Computed values

## Al4Sb3As (space group P-43m), Se on As's site, an ordered alloy
DD-RSH-CAM + a hydrogenic model with r2SCAN's band mass results
remark: spin-orbit coupling matters here, and is left out; this method missed its lab check
(+/0) donor level above the valence band: 1.45 eV
(+/0) donor level below the conduction band: 0.02 eV

## excess argon atom in a-Ta36Si14N50, in one cell, at the highest saddle of the easiest endless path, with nearby atoms N 2.44, N 2.45, Ta 2.48, Ta 2.55, Si 2.59, N 2.63, Si 2.67, N 2.74, N 2.76, Ta 2.95, Ta 3.01 Å away, without zero-point energy
PBEsol on rescaled r2SCAN geometries results
remark: not checked against measurements; one hop may have a higher saddle; for H in metallic glasses such barriers are mostly above the measured ones; a learned potential made the glass
permeation activation energy E_perm per argon atom, from the gas phase: 7.00 eV
diffusivity activation energy (Ea): 4.13 eV

## gas-phase MoO2Cl2···Ga(CH3)3 adduct formed prior to ligand exchange to MoO2(CH3)Cl and Ga(CH3)2Cl, in the singlet electronic state
ωB97M-V//ωB97X-D3(BJ) results
remark: not checked against measurements
relative enthalpy at 298 K (vs. separated reactants): -25.5 kJ mol⁻¹

## α-AlF3(01-12) at its fivefold-coordinated site, ligand transfer F* + HI → I* + HF, which hands I to a top Al atom (originally bonded to 5 F), 1.92 nm² slab cell
r2SCAN+rVV10 results
I-Al distance of the newly formed bond in the product: 3.03 Å

## gaseous SiCl3(hfac), name: trichloro(hexafluoroacetylacetonato)silane
B2GP-PLYP-D3(BJ)//ωB97X-D3(BJ) results
remark: not checked against measurements
first vertical ionization energy: 10.94 eV
IE_ad: 10.11 eV
vertical electron affinity: 1.30 eV
electron affinity E(optimized neutral) − E(optimized anion): 2.72 eV
vertical electron detachment energy of the anion: 3.61 eV

## β-Si3N4 (space group P6_3/m, No. 176), Nb atom occupying a Si lattice site, defect charge -1, total spin 1, approximate point group Cs
DD-PBE0 on HSE06 geometries results
total spin population on the N atoms: 0.43 electrons
total spin population on the Nb atoms: 1.38 electrons
total spin population on the Si atoms: 0.19 electrons

## reaction Ir(EtCp)(CO)2* → Ir(EtCp)(CO)* + CO* on Ir(111) precovered with 1.9 (EtCp) per nm², slab cell with a surface area of 1.61 nm²
harmonic transition-state theory on RPBE//rev-vdW-DF2 results
remark: may be too fast, as any rise to the separated fragments isn't counted
log10 of the reactive sticking coefficient at 300 °C, neglecting site blocking by the layer: -12.1

## monoclinic HfO2 (space group P21/c), Ba on Hf's site next to Ta on Hf's site, in its lowest form at each charge
DFT-HSE06 results
remark: the spin is unsure; the pair may not be bound; the supercell may bias an open shell's anisotropy; not checked against measurements
ΔE_form at ε_vol = -1.5% (hydrostatic), q = -3, EF at VBM: 418 meV
ΔE_form at ε_vol = +1.5% (hydrostatic), q = -3, EF at VBM: -417 meV
change in defect formation energy at +2% biaxial strain in the (001) plane for charge state -3, with the Fermi level at the VBM: -922 meV
ΔE^f (q = -3, EF = Ev, σ ∥ [100], ε = -1%): 240 meV
ΔE^f (q = -3, EF = Ev, σ ∥ [100], ε = +1%): -252 meV